In3Al2As4Sb (space group R3m) (on the lattice of In3Al2P4Sb) was studied in hybrid DFT (HSE06), where its theoretical energy gap equals 1.22 eV.